AlPS3Se (P1), Hg substituting for Al, 1 in 6 by r²SCAN => lattice constant a 5.646 Å, lattice constant b 5.755 Å, lattice constant c 5.950 Å, mean distance from the doped site to its 4 nearest neighbours 2.563 Å, change in volume per atom 1.181 %
Li2FeBr4 (Cmmm), Cu substituting for Fe, 1 in 4 by r²SCAN => lattice constant a 7.814 Å, lattice constant b 10.72 Å, lattice constant c 3.872 Å, mean distance from the doped site to its 6 nearest neighbours 2.652 Å, change in volume per atom -0.379 %
Si3C (P-6m2) by r²SCAN => lattice constant a 3.426 Å, lattice constant c 11.96 Å
Ti6Pt7Al16 (Fm-3m), Ga_Al center (13-fold site), 1 in 16 by r²SCAN => lattice constant a 12.16 Å, mean distance from the doped site to its 13 nearest neighbours 2.882 Å, change in volume per atom 0.126 %
B3 BeS, Si_S center, 1 in 27 by r²SCAN => lattice constant a 4.882 Å, mean distance from the doped site to its 4 nearest neighbours 2.254 Å, change in volume per atom 0.846 %
AuGaSe2 (P42/m) by r²SCAN => lattice constant a 6.203 Å, lattice constant c 6.402 Å
NaH2S2O4 (C2), As_S center (2-fold site), 1 in 8 by HSE => lattice constant a 15.61 Å, lattice constant b 6.389 Å, lattice constant c 5.399 Å, mean distance from the doped site to its 2 nearest neighbours 2.259 Å, change in volume per atom 2.571 %
MgIn2 (C2/c) by r²SCAN => lattice constant a 6.448 Å, lattice constant b 6.468 Å, lattice constant c 14.01 Å, density 5.899 g/cm³, mean distance to the nearest neighbour 3.142 Å, β of the conventional cell 101.8 °